optB88-vdW predicts that AuPt4 (space group C2/m, no. 12) has a density of states within about 0.2 eV of the Fermi energy of 1.543 states/eV per atom.
r²SCAN+rVV10 gives Au2Zr (space group I4/mmm, no. 139) a density of states within about 0.2 eV of the Fermi energy of 0.538 states/eV per atom and a mean Fermi speed of 2.599 10⁵ m/s.
HSE06 gives hcp Ir a density of states within about 0.2 eV of the Fermi energy of 0.919 states/eV per atom and a mean Fermi speed of 6.764 10⁵ m/s.
PBEsol+SOC gives Pt5PdCo2 (space group I4/mmm, no. 139) (+2.4% [001] uniaxial strain) a density of states within about 0.2 eV of the Fermi energy of 1.472 states/eV per atom, a largest local spin magnetic moment μ_spin of 1.943 Bohr magnetons and a maximum on-site orbital magnetic moment (absolute value) of 0.094 Bohr magnetons.